DFT results

r2SCAN, averaged at 300 K run on NbS2Cl2 in C2/m finished: mean hole mass = 3.12 mₑ
r2SCAN+rVV10 run on Ba3BiN in Pm-3m finished: volume = 33.5 Å³ per atom